{"compound": "Pd₄GaGe", "space_group": "Pnma", "method": "DFT (r2SCAN)", "bulk elastic modulus [GPa]": 158}
{"compound": "TaCd₈GaSn₄Ge₂P₁₆", "space_group": "I4̄", "system": "NM calculation", "method": "r²SCANh", "mean atomic volume [Å³ per atom]": 24}
{"compound": "CaAg", "space_group": "Cmcm", "system": "neutral Ca-site vacancy", "method": "DFT (r2SCAN)", "total magnetic moment difference (cell with one vacancy minus perfect cell) [μ_B]": 0.00}
{"compound": "Mn₃Ni₅", "space_group": "P4/mmm", "method": "DFT (r2SCAN)", "magnetic moment per atom [Bohr magnetons per atom]": 0.7}
{"compound": "chalcopyrite BeSiAs2", "space_group": "I-42d", "method": "HSE06+D3", "mean atomic volume [Å³ per atom]": 18}
{"compound": "Ti7PtAl24", "space_group": "P4/mmm", "method": "DFT (r2SCAN)", "calculated band gap [eV]": 0.0}
{"compound": "SrCu₂O₂", "space_group": "I4₁/amd", "method": "r²SCAN+U", "elastic shear modulus [GPa]": 30, "elastic modulus (E) [GPa]": 82}
{"compound": "CuMn₆(P₃O₁₀)(P₂O₇)₂", "space_group": "P2₁/m", "system": "neutral O-site vacancy", "method": "r²SCAN+U", "total magnetic moment difference (cell with one vacancy minus perfect cell) [μ_B]": 0.00}
{"compound": "Zn₃Mo₂O₉", "space_group": "P2₁/m", "method": "DFT-PBEsol", "density [g/cm3]": 4.30, "E_hull (compound itself excluded from the hull) [meV/atom]": 13}
{"compound": "BaAgInSn₂", "space_group": "I4mm", "method": "DFT (r2SCAN)", "mean atomic volume [Å³ per atom]": 29}
{"compound": "Hf5N4", "space_group": "P-3m1", "system": "no spin", "method": "DFT (r2SCAN)", "formation enthalpy [eV atom⁻¹]": -1.7}
{"compound": "Gd2Ni2Zn", "space_group": "Immm", "system": "(010) surface", "method": "DFT (r2SCAN)", "E_surf [J/m²]": 1.3}